First-principles data

1. Ga2SeTe2, sheet: PBEsol average DOS within approximately ±0.2 eV of the Fermi level 0.384 states/eV per atom
2. cubic NbSrO₃, +1% (001) biaxial strain: r2SCAN average DOS within approximately ±0.2 eV of the Fermi level 0.248 states/eV per atom, total energy per atom referenced to zero strain 2.810 meV per atom, mean in-plane stress σ∥ (positive = tensile) 3.689 GPa